Simulation summary

O DB with two Al back bonds near the amorphous Al2O3/monolayer MoS2 interface, 0.9 Å into the amorphous Al2O3 from interface 2 / TASK (remark: one site in one model; shallow levels aren't counted; a metastable neutral radical may be missing) / stable charge state across the band gap of monolayer MoS2: -1 e
interstitial H near the interface of h-BN on monolayer MoS2, 3.6 Å into the h-BN from interface 2, bonded to 1 N at charge +1, bonded to 2 B at charge -1 / HSE06+D3(BJ) (remark: one site in one model; shallow levels aren't counted; includes a wider rearrangement of the stack) / stable charge state across the band gap of monolayer MoS2: 1 e